Simulation summary

rhombohedral Sr$_4$N$_2$HBr (R$\bar{3}$m, rhombohedral), S$_\text{N}$, 1 in 8 by PBEsol (remark: doubtful: it includes the strain energy of another functional's geometry) -> substitution energy -0.85 eV
triclinic Ga$_3$Al$_2$BAs$_6$ (P1, triclinic), Cd$_\text{Al}$ (site 1 of 2), 1 in 4 by LDA (remark: doubtful: it includes the strain energy of another functional's geometry) -> substitution energy 1.45 eV
orthorhombic YPd$_5$Al$_2$ (Fmmm, orthorhombic), Ni$_\text{Al}$, 1 in 8 by r²SCAN+rVV10 -> substitution energy 2.17 eV
tetragonal FeIrO$_4$ (I4$_1$md, tetragonal), Mn$_\text{Fe}$, 1 in 4 by r²SCAN+rVV10 (remark: doubtful: the cells may be in different spin or electronic states, so their differences needn't come from the stated change) -> substitution energy -1.86 eV
tetragonal Sr$_3$TiO$_5$ (I4/mcm, tetragonal), Rb$_\text{Sr}$ (10-fold site), 1 in 12 by WC (remark: doubtful: it includes the strain energy of another functional's geometry) -> substitution energy 3.50 eV
tetragonal CaRh$_2$GaSi (I4mm, tetragonal), In$_\text{Ga}$, 1 in 5 by r²SCAN+D3(BJ) -> substitution energy 0.91 eV
orthorhombic GeSi$_8$C (Imm2, orthorhombic), As$_\text{Si}$ (site 5 of 8), 1 in 40 by OFR2 (remark: doubtful: it includes the strain energy of another functional's geometry) -> substitution energy 0.36 eV
hexagonal SrPtGa (P$\bar{6}$m2, hexagonal), Si$_\text{Ga}$, 1 in 8 by r2SCAN (remark: doubtful) -> substitution energy -0.23 eV
tetragonal ScTiCu$_4$Al$_2$ (P4/mmm, tetragonal), Hg$_\text{Al}$ (14-fold site), 1 in 8 by HSE06 (remark: doubtful: it includes the strain energy of another functional's geometry) -> substitution energy 0.71 eV
monoclinic Bi$_2$Sn$_3$As$_6$ (Cm, monoclinic), Pb$_\text{Sn}$ (site 3 of 3), 1 in 9 by HSE06 (remark: doubtful: it includes the strain energy of another functional's geometry) -> substitution energy -0.12 eV
ZnV2O6 (C2), Pd substituting for Zn, 1 in 4 by PBEsol (remark: doubtful: this method may have relaxed the cell to another structure than the given one) -> substitution energy 2.37 eV
cubic copper(I) tetracyanoborate (CuBC$_4$N$_4$) (P$\bar{4}$3m, cubic), Zn$_\text{N}$, 1 in 16 by PET-OMat-S (machine-learned potential) -> substitution energy 5.14 eV
laitakarite (Bi$_4$Se$_3$) (R$\bar{3}$m, rhombohedral), Na$_\text{Bi}$ (6-fold site), 1 in 16 by PET-MAD-S 1.6+D3(BJ) (machine-learned potential) -> substitution energy -1.91 eV
orthorhombic In$_6$GaPAs$_6$ (Imm2, orthorhombic), Sn$_\text{In}$ (site 4 of 6), 1 in 12 by r²SCAN+D3(BJ) -> substitution energy 1.26 eV
monoclinic potassium niobium oxide (KNbO$_3$) (Pm, monoclinic), Hf$_\text{K}$, 1 in 6 by mBEEF (remark: doubtful: it includes the strain energy of another functional's geometry) -> substitution energy 0.73 eV
orthorhombic TaWMo$_2$Se$_8$ (Imm2, orthorhombic), In$_\text{Mo}$, 1 in 4 by MACE-MPA-0 (machine-learned potential) (remark: doubtful: it includes the strain energy of another functional's geometry) -> substitution energy 3.59 eV
rhombohedral Sc$_3$MnS$_6$ (R3, rhombohedral), Zr$_\text{Sc}$ (site 1 of 3), 1 in 9 by HSE06 -> substitution energy -0.79 eV
cubic TiMoMn$_4$ (F$\bar{4}$3m, cubic), Sc$_\text{Ti}$, 1 in 4 by LDA (remark: doubtful: it includes the strain energy of another functional's geometry) -> substitution energy 0.58 eV
orthorhombic MgVO$_3$ (Cmcm, orthorhombic), Ni$_\text{Mg}$, 1 in 6 by BEEF-vdW (remark: doubtful: it includes the strain energy of another functional's geometry) -> substitution energy 4.72 eV
BiAt (C2/m), As substituting for Bi (3-fold site), 1 in 12 by SG4 (remark: doubtful: it includes the strain energy of another functional's geometry) -> substitution energy 0.15 eV
orthorhombic copper selenophosphate (Cu$_3$PSe$_4$) (Pmn2$_1$, orthorhombic), S$_\text{Se}$ (site 3 of 3), 1 in 16 by r²SCAN+D4 -> substitution energy -0.37 eV
monoclinic indium orthoniobate (InNbO$_4$) (P2/c, monoclinic), P$_\text{In}$, 1 in 4 by r2SCAN -> substitution energy 2.22 eV
ScNbPd6 (P4/mmm), Pt substituting for Pd (next to 4 Nb and 8 Pd), 1 in 24 by PBEsol -> substitution energy -0.38 eV
V3Co (Pm-3n), Fe substituting for V, 1 in 24 by r²SCAN-L (remark: doubtful: it includes the strain energy of another functional's geometry) -> substitution energy 0.56 eV
SrCaPb2Te4 (P2/m), Al substituting for Pb (site 1 of 2), 1 in 8 by MACE-MPA-0 (machine-learned potential) -> substitution energy 1.11 eV
tetragonal Cs$_2$ZrBr$_5$I (I4mm, tetragonal), Ba$_\text{Cs}$, 1 in 8 by SCAN+rVV10 (remark: doubtful: it includes the strain energy of another functional's geometry) -> substitution energy -0.45 eV
monoclinic BaCoSO (P2$_1$/m, monoclinic), Cl$_\text{S}$, 1 in 8 by r2SCAN -> substitution energy 0.34 eV
orthorhombic Ba$_2$CdS$_3$ (Pnma, orthorhombic), Ca$_\text{Ba}$ (10-fold site), 1 in 16 by PBEsol -> substitution energy 0.65 eV
hexagonal Hf$_3$Ti$_2$Ge$_3$ (P6$_3$/mcm, hexagonal), Sn$_\text{Ge}$, 1 in 12 by optB88-vdW (remark: doubtful: it includes the strain energy of another functional's geometry) -> substitution energy 1.27 eV
trigonal mercury oxide (HgO) (P3$_2$21, trigonal), Sb$_\text{Hg}$, 1 in 12 by LDA -> substitution energy -1.38 eV
monoclinic ZrSnS$_2$Se$_2$ (C2/m, monoclinic), Bi$_\text{Se}$ (next to 1 Sn and 2 Zr), 1 in 8 by rVV10 -> substitution energy 0.45 eV
triclinic CrSnS$_2$ (P$\bar{1}$, triclinic), N$_\text{S}$, 1 in 16 by LDA (remark: doubtful: it includes the strain energy of another functional's geometry) -> substitution energy 0.21 eV